| Crystal | System | Method | q_Hirshfeld(Ti) [e] | Hirshfeld charge on the t-butylamido ligand [e] | Hirshfeld charge of the least positive methoxo (OCH₃) ligand [e] | Highest charge on one methoxido ligand from Hirshfeld population analysis [e] |
|---|---|---|---|---|---|---|
| gaseous Ti(NHtBu)(OMe)3 | name: (tert-butylamido)trimethoxotitanium | ωB97X-D3(BJ) | 0.61 | -0.08 | -0.19 | -0.16 |